KFe(CO₃)₂ (R3̄)
functional: r2SCAN+U
per-atom electron population of the occupied K(3p) states: 6.0
DOS-weighted average of E − E_VBM over occupied K 3p states: -11.16 eV
per-atom electron population of the occupied Fe(3d) states: 5.6
DOS-weighted average of E − E_VBM over occupied Fe 3d states: -5.93 eV
per-atom electron population of the occupied C(2p) states: 1.4
DOS-weighted average of E − E_VBM over occupied C 2p states: -6.14 eV

Tl₂LaP₂S₇ (C2/m)
functional: r2SCAN+rVV10
per-atom electron population of the occupied P(3p) states: 2.9
per-atom electron population of the occupied S(3p) states: 4.6
DOS-weighted average of E − E_VBM over occupied S 3p states: -2.23 eV